Computed values

tantalum adatom on rhodium (110); PBEsol; closest Rh separation at the diffusion saddle point (lowest-barrier hop): 2.35 angstrom; vertical distance above the clean surface's outermost atom at the saddle of the minimum-barrier hop: 0.97 angstrom; atoms-in-molecules (AIM) charge at the saddle point of the minimum-barrier hop: 1.10 e; magnitude of the adatom's Hirshfeld spin moment at the transition state of the lowest-barrier hop: 0.00 μ_B